Computed values

Q: What does HSE06 give for the O_N–V_Ga center in wurtzite gallium nitride (P63mc, #186) (charge 0, spin 1, about Cs symmetry, nucleus: Ga with 4 N at 1.93 to 1.94 Å, 1.93 Å from the atom with the most spin, mean of 2 alike) (remark: the ground state is unsure)?
A: The CQ(⁶⁹Ga) is 8.25 MHz, the EFG asymmetry parameter η is 0.39, the N↑ − N↓ in the atom's Voronoi cell is -0.001 electrons, the site-projected net spin of s character (PAW sphere) is -0.005 electrons, the local p-channel spin population (PAW-sphere projection) is -0.009 electrons and the integrated d spin density inside the atomic PAW sphere is 0.010 electrons.